First-principles data

compound; symmetry; system; functional; remark; heat of formation [eV atom⁻¹]
rhombohedral SrCa3MgIn3; R-3m; R-3m ordered phase, 50% dissimilar pairs; r2SCAN; -; -0.45
PdGeTe4; P2/m; -; MS1; doubtful: it includes the strain energy of another functional's geometry; -0.15
orthorhombic Ta5Pb; Cmmm; -; HSE06; -; 0.08
double perovskite Cs2ScAgBr6; -; -; PET-MAD-S 1.6 (machine-learned potential); -; -1.87
tetragonal CuZrP2; P4/nmm; -; LDA; -; -0.89
orthorhombic Hf5In; Cmmm; -; MS-PBEl; -; -0.11
orthorhombic ZnGaF5; Immm; -; HSE06; -; -2.61
cubic YReNi4; F-43m; -; r2SCAN; -; -0.01
hexagonal IrZn2Ge; P63/mmc; -; PBEsol; -; -0.25
monoclinic Ga4In4As6BiSb; Pm; -; LDA; doubtful: it includes the strain energy of another functional's geometry; -0.14
rhombohedral Sc4PdAu2Ga; R-3m; -; LAK; doubtful: it includes the strain energy of another functional's geometry; -0.74
tetragonal Fe6Co2PdNi; P4mm; -; mBEEF; doubtful: it includes the strain energy of another functional's geometry; -0.15
monoclinic ordered Mg0.25Zn0.75O; Cm; -; PBEsol; -; -1.80
CsIBr; C2/m; C2/m order with 100% unlike pairs; r2SCAN; -; -1.47
orthorhombic TiCo6Al5; Cmmm; -; r2SCAN; -; -0.53
Co2Sn3Pb; Fmm2; -; r2SCAN; -; 0.20
HfZrSbP; P-6m2; -; PBEsol; -; -1.15
La2Ni4ZnGa3; P-4m2; -; vdW-DF; doubtful: it includes the strain energy of another functional's geometry; -0.46
tetragonal ordered In0.25Ga0.5Al0.25Sb; I-4; -; PBEsol; -; -0.10
tetragonal Sc2MnAg; P4/mmm; -; RPA@PBEsol; doubtful: it includes the strain energy of another functional's geometry; -0.11
tetragonal Pb4HgO5; I4/m; -; MS-PBEl; doubtful: it includes the strain energy of another functional's geometry; -0.65
NaLiCuF6; P-31m; -; N12; doubtful: it includes the strain energy of another functional's geometry; -1.72
orthorhombic GeSi5; C222; -; r2SCAN; -; 0.01
hexagonal Au2Bi3; P63/mmc; -; PET-OMat-S (machine-learned potential); -; -0.04